Computed values

r2SCAN meta-GGA run on monoclinic YMoN3 (yttrium molybdenum nitride) (space group P2_1/m, No. 11) finished: C11 = 184 GPa, C12 = 95.9 GPa, C13 = 92.0 GPa, C22 = 251 GPa, C23 = 113 GPa, C33 = 182 GPa
r2SCAN meta-GGA run on trigonal ScTi3Sn2N2 (scandium titanium tin nitride) (space group P3m1, No. 156) finished: C11 = 240 GPa, C12 = 87.7 GPa, C13 = 78.2 GPa, C33 = 276 GPa, C44 = 89.3 GPa, C14 = -0.8 GPa
r2SCAN meta-GGA run on monoclinic Y2ZnAl2 intermetallic (space group C2/m, No. 12) finished: C11 = 139 GPa, C12 = 43.0 GPa, C13 = 31.9 GPa, C22 = 134 GPa, C23 = 47.1 GPa, C33 = 135 GPa
r2SCAN meta-GGA run on monoclinic Sr3Mg2P4 (strontium magnesium phosphide) (space group C2/m, No. 12) finished: C46 = 3.5 GPa